Simulation summary

[PBEsol] In3NbHf2Ti6 (Cmmm): V/N = 18.5 Å³/atom
[evGW0@r2SCAN] AlSiCN (P3m1), pressure: 2 GPa: calculated Eg^dir = 6.112 eV
[HSEsol+SOC] CrMo3Hf2 (R-3m): N(E) within ~0.4 eV of EF = 0.432 states/eV per atom
[LAK] ordered Na0.5K0.5Br (Fm-3m): calculated energy band gap = 4.34 eV
[PBEsol] Al2InScN4 (R3m): hole effective mass (harmonic mean over directions) = 0.698 mₑ, polycrystalline shear modulus in the Voigt-Reuss-Hill approximation = 139.5 GPa, E_Hill = 346.3 GPa, C11 = 432.0 GPa, C12 = 137.8 GPa
[PBEsol] In3Sc4N7 (R3m): bulk modulus B0 = 199 GPa
[PBEsol] SnGaNi (F-43m): V/N = 17.1 Å³/atom
[vdW-DF2] CsH2N (Cm), -1% equibiaxial strain in (100): calculated Eg^dir = 1.639 eV
[rVV10] GaSeCl (P21/m) (remark: without LO-TO splitting): ω_max(Γ) = 391 cm^-1
[r2SCAN+SOC] AlMo3NbTi (Amm2): calculated energy band gap = 0.00 eV
[EV93] Al3Ga2As4P (R3m) (remark: doubtful): electron effective mass m* = 0.40 mₑ
[PET-MAD-S 1.6 (machine-learned potential)] Sc4Zn3Ga (R-3m): bulk modulus B0 = 73 GPa
[PET-OMat-S (machine-learned potential)] AuCuInGaSe4 (I-4): V/N = 25.4 Å³/atom
[HSE06] ordered Ba0.5Sr0.5 (Cmmm) (remark: without LO-TO splitting): ω_max(Γ) = 85 cm^-1
[PBEsol] Sc3La2P4As (Imm2), (010) in-plane biaxial strain of +2.4%, no out-of-plane cell relaxation: lowest Γ-point phonon frequency excluding acoustic modes (imaginary reported as negative) = 61.53 cm^-1
[SG4] K2FrF3 (P-3m1), +1.2% [0001] uniaxial strain: calculated Eg^dir = 5.315 eV
[r2SCAN] Au2MoZr3 (P4/mmm): phonon contribution to the basal-plane electrical resistivity at 300 K = 52.79 μΩ·cm, phonon contribution to the c-axis resistivity at 300 K = 71.66 μΩ·cm, electron-phonon coupling strength λ = 0.847, electron mean free path at 300 K = 2.481 nm
[PET-OMat-S (machine-learned potential)] TlAg2NaCl6 (R3): V/N = 26.0 Å³/atom
[PBEsol] scheelite-type VLuO4 (I41/a), -1% equibiaxial strain in (110): calculated energy band gap = 2.49 eV [experiment: unstrained VLuO4 (I41/amd): band gap 3.8 eV (single crystal)]
[MACE-MPA-0 (machine-learned potential)] Al2Fe7 (P-3m1): bulk modulus B0 = 173 GPa
[SOGGA] In2ScN3 (P-3m1), -1% equibiaxial strain in (0001): calculated energy band gap = 1.23 eV
[r2SCAN] Ni3In (Pm-3m), +2.4% uniaxial strain along [001]: crystal density = 9.485 g/cm³, mean nearest-neighbour distance = 2.593 angstrom, shortest In–neighbor distance in the first coordination shell = 2.593 angstrom, longest In–neighbour distance in the first coordination sphere = 2.636 angstrom, mean transverse normal strain = -0.859 %
[r2SCAN+rVV10] ZrTlCsBr6 (R3) (remark: doubtful): hole effective mass (harmonic mean over directions) = 3.158 mₑ
[HSE06] PdAu2In (I-4m2): ΔEf = -0.36 eV per atom
[LDA] ordered Mg0.5Hg0.5S (Pmn21): lowest Γ-point phonon frequency excluding acoustic modes (imaginary reported as negative) = 26.50 cm^-1, relative permittivity εr (electronic contribution, averaged over directions) = 7.413, direction-averaged n(0) = 2.723
[MS2] InCo2Ti (Fm-3m): V/N = 13.7 Å³/atom
[PET-MAD-S 1.6 (machine-learned potential)] In3Ru (P42/mnm), +3.6% shear deformation between [001] and [110] (remark: without LO-TO splitting): ω_max(Γ) = 244 cm^-1
[TM] Cd5MgTe6 (P3m1): calculated Eg^dir = 1.141 eV
[MACE-MPA-0+D3(BJ) (machine-learned potential)] Mo2YLaN6 (Pm), -1.2% [001] uniaxial strain: strain energy per atom = 0.644 meV/atom, uniaxial stress σ (positive in tension) = -1.117 GPa
[LDA] CuAu6 (P4/mmm): N(E) within ~0.2 eV of EF = 0.281 states/eV per atom
[HSE06] TiMgO3 (Cmcm), lattice parameters set to MgSiO3 values: lowest Γ-point phonon frequency excluding acoustic modes (imaginary reported as negative) = 64.20 cm^-1
[r2SCAN-L] Ni3PtCa2 (R-3m): N(E) within ~0.2 eV of EF = 0.857 states/eV per atom